Calculated properties

Crystal  Symmetry  Theory  Result
Pt6NiI14  Cmce, No. 64  r²SCAN  atomic volume 36.8 A^3/atom
Cu2NiTiO4  Pbcm  r2SCAN+U  calculated E_gap 1.53 eV
Be4B6O12S  R3c, No. 161  r²SCAN  atomic volume 7.9 A^3/atom
Sr2Te5F2  Cmcm  rev-vdW-DF2  mass density 5.51 g cm⁻³; E_compound − E_competing phases 120 meV atom⁻¹; total density of states (TDOS) at E_F 0.32 per eV per atom